Computed values

[PBEsol ΔSCF on r²SCAN+rVV10 geometries] bare amorphous InGaZnO4, surface Zn atom (bonded to 3 O, and to O of the adsorbate; 1.8 Å below the adsorbate-free surface's top heavy atom) beside intact adsorbed dicobalt hexacarbonyl tert-butylacetylene, coverage 0.86 per nm² (remark: its lab check passed, but had no case like this; one small patch, and a learned potential made the glass; its calibration, in a metal, may not carry over): binding energy Eb of the zinc 2p3/2 level with respect to the vacuum level of the surface without adsorbates (calibrated to one measured line) = 1027.58 eV
[HSE06 ΔSCF on r²SCAN+rVV10 geometries] clean wurtzite ZnO(101̄0), surface Zn atom (bonded to 3 O, and to N of the adsorbate; 0.2 Å above the adsorbate-free surface's top heavy atom) beside the adsorbed product of the step Hf(NMe2)3* → Hf(NMe2)2* + NMe2* (earlier: Hf(NMe2)4 dissociates at its bond to NMe2), areal coverage of 0.75 per square nanometer (remark: its lab check passed, but had no case like this; its calibration, in a metal, may not carry over; the product may have lower forms): binding energy Eb of the zinc 2p3/2 level with respect to the vacuum level of the surface without adsorbates (calibrated to one measured line) = 1027.05 eV